With PBE0, we obtain for Ge8SSe3Sn4Te8 (P3m1, trigonal) (remark: doubtful: it includes the strain energy of another functional's geometry) an energy of mixing ΔE_mix (reference states: SnGe2SeTe2 and SnGe2STe2, both in space group P3m1) of 0.350 meV atom⁻¹.